Computed values

Compound & Space group & Functional & B0 [GPa] & experimental value \\
\hline
Sr2Al2HfO7 & P-421m & DFT (r2SCAN) & 92 & - \\
Mn3Co4Pt & Amm2, orthorhombic & DFT (r2SCAN) & 154 & - \\
NaNi4O8 & Cmcm, orthorhombic & DFT (r2SCAN) & 66 & - \\
wadsleyite (magnesium orthosilicate) & - & DFT (r2SCAN) & 172 & bulk modulus 172 GPa (β-phase (wadsleyite)) \\